DFT results

Within GFN1-xTB (tight binding), B5AlN4P2 [#146] is found to have a mean electron effective mass of 0.66 electron masses.
Within r2SCAN+D3(BJ), Zr2PtS6 [#12] (under 6 GPa pressure) (remark: doubtful) is found to have a mean electron effective mass of 1.28 electron masses.
In6AlAs7 [#160] was studied in r2SCAN, where its mean electron effective mass equals 0.02 electron masses.
fcc krypton [#225] was studied in r2SCAN+rVV10, where its mean electron effective mass equals 0.45 electron masses. Experimentally, it has an electron mass of 0.5 m_e (solid, from Wannier series of methyl iodide impurity, impurity absorption spectra).
LuZn2SbO6 [#146] was studied in HSE12s, where its mean electron effective mass equals 0.32 electron masses.
baddeleyite (zirconium dioxide) was studied in HSE06 (remark: doubtful), where its mean electron effective mass equals 1.56 electron masses.
KNaLiCu3P2 [#160] was studied in MS2, where its mean electron effective mass equals 0.15 electron masses.
Within PBEsol, LiSb3O4Br2 [#38] (+2% isotropic strain within the (100) plane) is found to have a mean electron effective mass of 0.52 electron masses.
Ca8BiAsTe4Br2 [#21] was studied in r2SCAN, where its mean electron effective mass equals 0.38 electron masses.
PbMg7S6Se2 [#156] (with the lattice vectors of CdMg7S6Se2) was studied in r2SCAN, where its mean electron effective mass equals 1.31 electron masses.
Within r2SCAN+rVV10, RbK2Cu3P2 [R-3m] (+2.25% uniaxial strain along [11-20]) (remark: doubtful) is found to have a mean electron effective mass of 0.40 electron masses.
Within HSE06+D3(BJ), C23H12F3NO6S4 [#2] is found to have a mean electron effective mass of 4.87 electron masses.
Within r2SCAN+D3(BJ), C14H12N2O4 [#2] (+0.8% isotropic strain within the (001) plane) (remark: doubtful: the cell may not be fully relaxed) is found to have a mean electron effective mass of 3.06 electron masses.
Within BEEF-vdW, Ag2CO3 [P21/m] (-0.75% uniaxial strain along [100]) is found to have a mean electron effective mass of 0.70 electron masses.
Within HISS, C7H4Cl2O [#4] (-3% isotropic strain within the (001) plane) is found to have a mean electron effective mass of 3.21 electron masses.
Within r2SCAN+D4, C4H7BrINTe2 [#9] (under 9 GPa pressure) is found to have a mean electron effective mass of 1.20 electron masses.